Computed values

Within HSE06, the (100) surface plane of Zr$_{3}$Cr$_{2}$N$_{5}$ (C2/m) (film thickness 8.8 Å) (remark: doubtful: it includes the strain energy of another functional's geometry) is found to have a surface energy of 1.78 J/m².
Within r²SCAN+D3(BJ), a sheet of TaMoS2Se2 (P2/m) (2 layers) is found to have a cleavage energy of 0.48 J/m².
The (110) surface plane of Au$_{5}$Cu$_{3}$ (P4/mmm) (film thickness 6.0 Å) was studied in AM05 (remark: doubtful: it includes the strain energy of another functional's geometry), where its surface energy equals 1.58 J/m².
The (110) surface plane of FeZn (P4/mmm) (film thickness 10.7 Å) was studied in r2SCAN, where its surface energy equals 1.84 J/m².
SnPtS$_{3}$Se (Cm) was studied in SevenNet-0+D3(BJ) (machine-learned potential), where its lowest optical phonon at the zone centre (negative if imaginary) equals 40.25 cm⁻¹.
Na$_{5}$PuO$_{6}$ (C2/m) was studied in PBEsol+SOC (remark: doubtful: the moment doesn't fit the electron count, so bands are partly filled on this k-mesh), where its largest spin moment on one atom equals 1.138 μB and its largest orbital moment on one atom, in size equals 0.689 μB.
Within r2SCAN, the (11$\bar{2}$0) surface plane of La$_{2}$IrAg (R$\bar{3}$m) (film thickness 8.4 Å) is found to have a work function of 3.19 eV.
Within LDA, a neutral As vacancy (V$_\text{As}$) (site 4 of 5) in Al$_{8}$PAs$_{5}$Sb$_{2}$ (Cm) (32-atom supercell, elemental reference states) (remark: doubtful: it includes the strain energy of another functional's geometry) is found to have a formation energy of 3.65 eV.